DFT results

Within rev-vdW-DF2//r2SCAN+rVV10, HfCl4 adsorbed on a full inhibitor layer of benzotriazole (bound by benzotriazole + OH* → C6H4N3* + H2O; 2.1 per nm²), less one molecule per cell, on amorphous SiO₂ film surface with an areal OH density of 4.1/nm² (slab cell with a surface area of 1.45 nm²) (remark: not checked against measurements; one patch of a glass that a learned potential made; the reference layer relaxed to a lower form; the slab has a lower form) is found to have a non-dissociative adsorption energy (negative if bound) of -1.15 eV.

Within RPBE//rev-vdW-DF2, PH₃ adsorbed on Si-terminated PtSi(011) (axes b < a < c) (remark: the same calculation in rev-vdW-DF2 missed its lab check) is found to have an adsorption energy E_ads (negative = bound) of -0.32 eV.

Within transition-state theory on r2SCAN+rVV10, the reaction [C4H9S]* + MoCl5 → Cl* + [C4H9S]MoCl4* at a full inhibitor layer of butanethiol (bound by BuSH → C4H9S* + ½ H2; 5.9 per nm²), less one molecule per cell, on bare (110) face of molybdenum (10 Pa gas pressure, 1.54 nm² cell) (remark: not checked against measurements; from a constrained structure, not a true saddle; other bonds change too; the adsorbed precursor is ionized, so this holds only at about one per cell; the separated products may be too high; the top may be a constrained point on the way into the layer; with estimated vibrations) is found to have a log10 of net reaction events per site per second at 250 °C, disregarding competing reactions of 4.1, a log10 of net reaction events per site per second at 400 °C, disregarding competing reactions of 4.1 and a log10 of net reaction events per site per second at 550 °C, disregarding competing reactions of 4.0.

An ordered monolayer of the sulfonic acid C10H5F17O3S (R-SO3H → RSO3* + ½ H2, R = 1H,1H,2H,2H-perfluorodecyl) on Cu(111) (clean surface) (Γ = 3.64 molecules nm⁻², 2/cell) was studied in rev-vdW-DF2, where its number of gauche dihedrals in the tail chains equals 0 per cell, its average number of bonds formed with the substrate equals 2.5 per molecule and its bond length ⟨r(O_mol–Cu_surf)⟩ equals 2.09 Å.

Within HSE06 on r2SCAN geometries, an In atom (bonded to 5 O; 3.88 Å from the defect) at an O vacancy holding two H (charge 0; as two H on metals; the missing O was bonded to 1 In, 1 Ga and 1 Zn; nearest metals Ga at 1.8 Å, Zn at 2.2 Å, In at 2.3 Å, Zn at 2.8 Å and Ga at 3.6 Å) in InGaZnO₄ with an amorphous structure (remark: such values missed their lab check, which had only other elements; a learned potential made the glass; includes a lasting rearrangement of the glass) is found to have an indium-115 quadrupolar coupling C_Q of -174 MHz.

Within PBEsol on r2SCAN geometries, Pd diffusion via vacancies in scandium trialuminide (space group Pm-3m) (substituting for Al, as a complex with a vacant Al site) (remark: the same calculation in r2SCAN missed its lab check) is found to have an extrinsic diffusion activation energy (fixed vacancy concentration) of 1.49 eV.

Within HSE06 ΔSCF on r2SCAN+rVV10 geometries, a surface O atom (bonded to 3 Hf, and to Hf of the adsorbate; 1.5 Å below the adsorbate-free surface's top heavy atom) beside the adsorbed product of the step O-H* + HfCl4 → O-HfCl3* + HCl on HfO₂(-111) (monoclinic, hydroxylated, 2.3 terminal OH nm⁻² + 2.3 bridging OH nm⁻²) (coverage 0.76 × 10¹⁴ cm⁻²) (remark: its lab check passed, but had no case like this; the product may have lower forms) is found to have an O 1s core ionization energy (relative to the vacuum level of the surface with no adsorbate, calibrated using one experimental peak) of 535.18 eV and an O 1s relative binding energy (substrate line set to zero) of -0.02 eV.

Within r2SCAN+rVV10, CH₄ adsorbate on 4H-SiC(0001) with a complete Si–OH termination layer (not dissociated, surface concentration 1.02E14 cm-2) (remark: an idealized termination) is found to have a q_ads (Bader, net) of 0.00 e and a change in vacuum level on adsorption of -0.02 eV.